Simulation summary

isolated Ti atom on substrate-free 1T-ZrS2 single layer with a cross-layer S vacancy pair on nearest-neighbour top and bottom sites; r2SCAN+rVV10 (remark: this method missed its lab check; includes a lasting relaxation of the sheet; the empty opening is metastable); E_f of the penetration transition state (μ_Ti = bulk Ti): 1.52 eV; transition-state energy for passing through the sheet, relative to an adatom on the pristine sheet: 1.24 eV